At the r2SCAN ΔSCF on r2SCAN+rVV10 geometries level, a surface Al atom (bonded to 6 Ni and 2 Al, and to Ga of the adsorbate; 0.2 Å above the adsorbate-free surface's top heavy atom) beside intact adsorbed GaEt3 on pristine NiAl(110) (adsorbate coverage of 1.08 per nm²) (remark: its lab check passed, but had no case like this; at best metastable, as a reacted form is lower) shows a ΔBE(Al 2p3/2) vs. the substrate peak of 0.39 eV, an initial-state contribution to the Al 2p3/2 core-level shift relative to the substrate peak of 0.53 eV and a final-state contribution to the Al 2p3/2 core-level shift relative to the substrate peak of -0.14 eV.

At the transition-state theory on optB88-vdW//r2SCAN+rVV10 level, the reaction O-H* + HfCp(NMe2)3 → O-Hf(C5H5)(NMe2)2* + HNMe2 (HfCp(NMe2)3 = (cyclopentadienyl)tris(dimethylamido)hafnium) at a full inhibitor layer of trimethoxy(phenyl)silane (bound by SiPh(OMe)3 + H* → SiC8H11O2* + CH4O; 2.1 per nm²) on a-SiO2 (4.1 OH/nm²) (lateral cell area 1.45 nm², under 10 Pa of gas) (remark: not checked against measurements; an unconfirmed saddle; one patch of a glass that a learned potential made; the slab has a lower form; with estimated vibrations) shows a log10 of the net rate per site in s⁻¹ at 150 °C, for this reaction in the absence of competing ones of -8.5, a log10 of the net rate per site in s⁻¹ at 250 °C, for this reaction in the absence of competing ones of -8.1 and a log10 of the net rate per site in s⁻¹ at 350 °C, for this reaction in the absence of competing ones of -7.9.

At the binary-encounter-Bethe (BEB) theory on Hartree-Fock orbitals with an ωB97M-V threshold level, gaseous GaMe(tBu) (name: (tert-butyl)(methyl)gallium) (remark: not checked against measurements) shows a total electron ionization cross section at 50 eV of 16.3 Å², a total electron ionization cross section at 70 eV of 17.2 Å², a total electron ionization cross section at 100 eV of 16.6 Å², a total electron ionization cross section at 200 eV of 13.2 Å², a total electron ionization cross section at 500 eV of 7.84 Å² and a total electron ionization cross section at 1000 eV of 4.82 Å².

At the ωB97M-V without VV10//ωB97X-D3(BJ) level, gaseous NbCl4(NCO) (name: tetrachloro(isocyanato)niobium) (remark: not checked against measurements) shows an isotropic static electronic polarizability of 19.7 Å3.

At the r2SCAN level, an extra Pd atom in amorphous Ti42C17N41 (relaxed from the largest voids, mean over sites) (remark: not checked against measurements; a learned potential made the glass; the glass settled further at some sites) shows an E_sol vs. bulk Pd of 0.40 eV.

According to r2SCAN, an O atom (bonded to 1 Ga and 2 Zn; 2.63 Å from the defect) at an O vacancy holding one H (charge -1; as H on metal; the missing O was bonded to 3 Ga; nearest metals Ga at 1.6 Å, Ga at 1.8 Å, Ga at 2.1 Å, Ga at 3.4 Å and Ga at 3.6 Å) in amorphous In-Ga-Zn-O (In:Ga:Zn = 1:3:2) (remark: such values missed their lab check; a learned potential made the glass; metals trap two of the electrons, and in HSE06 such forms are almost never as stable as charge +1) has a C_Q (e²qQ/h) of ¹⁷O of 5.61 MHz and an EFG asymmetry parameter η of 0.46.

According to PBEsol, the band of the antisymmetric Ru-N stretch of NH2 bonded to two Ru (one mode per cell) at the reacting site after the step NH3 → NH2* + H* (NH3 dissociates at a bond to H) on pristine Ru(0001) slab (lateral cell size 1.0 nm²) (remark: the product may have lower forms) has a mean bond length ⟨r⟩ of the stretching bonds of 2.089 angstrom.

At the r2SCAN level, Cl substituting for Sc at the Σ3 (112)[1-10] symmetric tilt grain boundary in L12 Al3Sc (substituting on the most compressed Sc site, one solute atom per 1.64 nm²) (remark: not checked against measurements; the solute relaxes over 1 Å off that site) shows a solute binding energy relative to a substitutional site in bulk Al3Sc, negative if bound of -0.87 eV.

At the ωB97X-D3(BJ) level, gaseous RuS3 (name: ruthenium trisulfide) shows a harmonic wavenumber of normal mode 1 of 6 in order of increasing frequency of 96 1/cm, a harmonic wavenumber of normal mode 2 of 6 in order of increasing frequency of 176 1/cm, a harmonic wavenumber of normal mode 3 of 6 in order of increasing frequency of 176 1/cm, a harmonic wavenumber of normal mode 4 of 6 in order of increasing frequency of 563 1/cm, a harmonic wavenumber of normal mode 5 of 6 in order of increasing frequency of 619 1/cm and a harmonic wavenumber of normal mode 6 of 6 in order of increasing frequency of 619 1/cm.

At the HSE06 level, an O vacancy with added Cl near the interface of amorphous HfO2 on amorphous In2O3 (2.4 Å into the amorphous In2O3 from interface 1) (remark: one site in one model; a metastable level; the glass itself may hold the carrier; includes a wider rearrangement of the stack; this method missed its lab check) shows an E_t − E_v (+3/+2), a-In2O3 of 1.58 eV and an E_t − E_v (+2/+1), a-In2O3 of 0.64 eV.

According to transition-state theory on rev-vdW-DF2//r2SCAN+rVV10 (no better than guessing on published processes), the initial uptake of HfCl4 after the inhibitor ethanol (100 Pa; a full layer wherever it stays) on bare cobalt(0001) versus amorphous SiO2, OH coverage 4.1 nm⁻² (gas-phase precursor at a pressure of 10 Pa) (remark: this method missed its lab check on sticking probabilities; first steps on ideal surfaces, not a film's selectivity; one patch of a glass that a learned potential made; the limits are for a further step that takes 1 s or no time; the slab has a lower form; this approach missed its lab check on selectivity; uptake on Co(0001) is rough) has a lower limit of log_10[R_uptake(Co(0001))/R_uptake(SiO2)] at 150 °C of -11.9, a lower limit of log_10[R_uptake(Co(0001))/R_uptake(SiO2)] at 250 °C of -12.4, a lower limit of log_10[R_uptake(Co(0001))/R_uptake(SiO2)] at 350 °C of -12.3, an upper bound on log10 of the uptake-rate ratio, Co(0001) to SiO2, at 150 °C of -9.0, an upper bound on log10 of the uptake-rate ratio, Co(0001) to SiO2, at 250 °C of -7.7 and an upper bound on log10 of the uptake-rate ratio, Co(0001) to SiO2, at 350 °C of -6.5.

At the r2SCAN level, tantalum at the coincidence-lattice interface of molybdenum (110) with the nitrogen-terminated (0001) face of WC-type TaN (1 solute per 1.05 nm², 15:14 surface unit cell match, twist angle 0.4°, TaN strain 1.4% and -0.7%) (remark: this method missed its lab check; an idealized interface, with no sites tried inside the TaN; the fracture surfaces are metastable) shows a ΔW_sep per solute atom (Rice-Wang), solute on the Mo fracture surface, negative for embrittlement of 0.54 eV and a change in work of separation per area for cleavage that leaves the solute on molybdenum of 0.08 J m-2.

At the LAK on r2SCAN geometries level, an O atom (bonded to 1 In, 1 Ga and 2 Zn; 3.35 Å from the defect) at interstitial H (charge +1; as a hydroxyl; nearest metals Ga at 2.4 Å, Zn at 2.6 Å, Ga at 2.6 Å, Ga at 3.1 Å and Zn at 3.1 Å) in amorphous InGaZnO4 (a-InGaZnO4) (remark: such values missed their lab check; a learned potential made the glass) shows a C_Q (e²qQ/h) of ¹⁷O of 2.85 MHz.

According to HSE06, oxygen vacancy near the a-ZrO2/a-Al2O3 interface (interface 1, depth 3.0 Å into a-Al2O3, 3 aluminum neighbors) (remark: one site in one model; not converged with the cell's size; a lower structure may be missing; this method missed its lab check) has an effective Hubbard correlation energy U of the defect at charge +1 of -0.91 eV.

At the rev-vdW-DF2//r2SCAN+rVV10 level, the removal of one surface atom as AgCl(g) on initially bare Ag(111), after adsorbing 3.5 Cl per nm² (0.86 nm² cell) (remark: not checked against measurements; an upper bound) shows a ΔE_rem (minimum over sites found, any ligands supplied by the surface) of 3.15 eV.

According to r2SCAN + T-matrix and Boltzmann transport, a vacancy on Ga's site in beta-Ga2O3 (space group C2/m) (octahedral Ga site, charge -3, no free-carrier scattering, 1e20 defects/cm³, averaged over directions) (remark: this method missed its lab check on dopants that give free carriers; the defect's scattering is probably a little low; probably a little high, from the phonon mesh; a lower structure may have been missed; this charge state may not be the stable one) has a lattice thermal conductivity reduction at room temperature of 27 % and an increase in thermal resistivity at room temperature of 20 m K/kW.

At the RPBE//rev-vdW-DF2 level, the CH2C(O)O* + O* → CHC(O)O* + OH* step on the (110) surface of Mo shows an activation energy E_a (reference: reactants adsorbed separately) of 1.65 eV.

According to r2SCAN, polar orthorhombic (Pca21) Hf0.5Zr0.5O2 with La on 6.25% of the cation sites, Ge on 3.12% of the cation sites and compensating vacancies on 1.56% of the O sites (stress-free, one quasi-random Zr15Hf14La2GeO63 cell, single domain, axis 1 the long one and 3 along the polarization as counted from fluorite) (remark: not checked against measurements) has an e33 piezoelectric coefficient of -1.13 C/m², an e31 piezoelectric coefficient of -1.56 C/m², an e32 piezoelectric coefficient of -1.31 C/m², an e15 piezoelectric coefficient of -0.18 C/m² and an e24 piezoelectric coefficient of 0.71 C/m².

According to ωB97M(2)//PBE0-D3(BJ), the gas-phase reaction Ru3F15 → 3 RuF5 (remark: not checked against measurements; a ground state's spin is unsure) has a 298 K dissociation enthalpy of 339.8 kJ/mol.

According to r2SCAN+rVV10, a shorted capacitor of wurtzite Al0.67Sc0.33N (0001) on Pt(111) and under Ti-ended TiN(111) (8 cation planes thick, ordered alloy with zigzag chains of the rarer cation, fcc Pt and rock-salt TiN strained to fit the film, abrupt single-domain model) (remark: not checked against measurements; the top electrode is strained by up to 5.6%) has an interface-averaged electron Schottky barrier in the up-polarized state minus that in the down-polarized state of 0.34 eV, an up-polarity energy with respect to down polarity of 2.90 J m-2 and a first-order estimate of the voltage applied to the top electrode for equal stability of both polarities of -1.29 V.

At the r2SCAN+rVV10 level, t-KNbO3(001) (space group P4mm) between VN(001) electrodes in short circuit (17 cation planes thick, ending in KO, rock-salt VN strained to fit the film, abrupt single-domain model, polarity named as it started) (remark: not checked against measurements; the film lost most of its polarization as it relaxed) shows an out-of-plane lattice strain in the center of the film relative to bulk under the same in-plane strain of -0.8 %.

According to transition-state theory on r2SCAN+rVV10, the reaction Ru(EtCp)* + H2 → RuH* + EtCpH on hydroxylated monoclinic ZrO2(-111), with 4.5 bridging OH per nm², carrying the product of O-H* + Ru(EtCp)2 → O-Ru(EtCp)* + EtCpH (lateral cell area 1.33 nm², under 10 Pa of gas) (remark: not checked against measurements; a lower path may exist; the precursor's own reaction is doubtful; the product can fall back, so it assumes a further step that takes 1 s) has a log10 of the net rate per site in s⁻¹ at 150 °C, for this reaction in the absence of competing ones of -11.3, a log10 of the net rate per site in s⁻¹ at 250 °C, for this reaction in the absence of competing ones of -10.2, a log10 of the net rate per site in s⁻¹ at 350 °C, for this reaction in the absence of competing ones of -10.3 and a log10 of the net rate per site in s⁻¹ at 450 °C, for this reaction in the absence of competing ones of -10.3.

According to HISS, oxygen interstitial near the heterointerface of an amorphous SiO2 film on amorphous InGaZnO4 (defect 6.2 Å deep in amorphous InGaZnO4 from interface 2, attached to 1 In, 1 O and 1 Zn when its charge is +2, to 2 Ga, 1 In and 1 Zn when it is -2) (remark: one site in one model; a metastable level in HSE06; the defect moves or rebonds away from this site; the same calculation in HSE06 missed its lab check) has an E_t − E_v (+1/0), a-InGaZnO4 of 1.57 eV.

At the HSE06-D3(BJ)//r2SCAN+rVV10 level, the reaction O-[C4H12NSi]* + Hf(NMe2)4 → O-Hf(NMe2)3* + [C4H12NSi]NMe2* (Hf(NMe2)4 = tetrakis(dimethylamido)hafnium) at a full inhibitor layer of bis(dimethylamino)dimethylsilane (bound by SiMe2(NMe2)2 + H* → SiC4H12N* + C2H7N; 2.0 per nm²) on a-TiO2 (4.1 OH/nm²) (lateral cell area: 1.46 nm²) (remark: not checked against measurements; from a constrained structure, not a true saddle; one patch of a glass that a learned potential made; the true top may be higher) shows a transition-state energy referenced to the reactants at infinite separation of 0.07 eV and an activation barrier relative to the adsorbed state of 1.08 eV.